Au(111) (Fm-3m)/Ba2MgWO6(111) (Fm-3m) junction by r2SCAN+rVV10 (remark: this method failed a lab check: work of separation) -> W_sep 0.860 J/m²
InN(10-10) (P6_3mc)/CaNb2O6(100) (Pbcn) junction by r2SCAN+rVV10 -> W_sep 1.36 J/m², minimum distance across the interface d_min 2.25 Å, interface dipole potential 3.10 eV
SiTe2(10-10) (P-3m1)/HfZrO4(101) (P-1) [baddeleyite (-101)] junction, lattice match 2 by r2SCAN+rVV10 (remark: this method failed a lab check: work of separation) -> W_sep 0.472 J/m²
BN(0001) (P6_3/mmc)/P(010) (Cmce) junction by r2SCAN+rVV10 -> W_sep 0.365 J/m², minimum distance across the interface d_min 3.43 Å, interface dipole potential -0.227 eV
LaSn3(110) (Pm-3m)/Hf3Ge2(111) (P4/mbm) junction, lattice match 2 by r2SCAN+rVV10 -> W_sep 2.37 J/m², minimum distance across the interface d_min 2.69 Å, contact potential difference 0.385 eV
P63/mmc NbSe2(0001) on Pnma CuSbS2(001) by r2SCAN+rVV10 (remark: this method failed a lab check: work of separation) -> W_sep 0.392 J/m²
BiVO4(010) (Pbcn)/La2O3(01-11) (P-3m1) junction by r2SCAN+rVV10 -> W_sep 0.842 J/m², minimum distance across the interface d_min 2.17 Å, interface dipole potential 1.69 eV
BaCu2O2(001) (I4_1/amd)/InGaP2(001) (P-4m2) [zincblende (100)] junction by r2SCAN+rVV10 -> W_sep 1.75 J/m², minimum distance across the interface d_min 2.19 Å, interface dipole potential -1.93 eV
TiN(100) (Fm-3m)/HgF2(100) (Fm-3m) junction by r2SCAN+rVV10 (remark: this method failed a lab check: work of separation) -> W_sep 2.74 J/m²
AcOCl(001) (P4/nmm)/CdSnP2(100) (I-42d) junction by r2SCAN+rVV10 -> W_sep 0.330 J/m², minimum distance across the interface d_min 3.20 Å, interface dipole potential 0.118 eV
P4/nmm HfSiS(001) on Immm LiC(011) by r2SCAN+rVV10 (remark: this method failed a lab check: work of separation) -> W_sep 0.472 J/m²
Ca(110) (Fm-3m)/AlTaO4(010) (Pbcn) junction by r2SCAN+rVV10 (remark: this method failed a lab check: work of separation) -> W_sep 1.25 J/m²